Crystal; Symmetry; Functional; Result
ZnSiO3; R3c; evGW@r²SCAN; computed Eg 7.11 eV
AuGeP; R3m; PET-OMAD-S (machine-learned potential); V/N 21.2 Å³/atom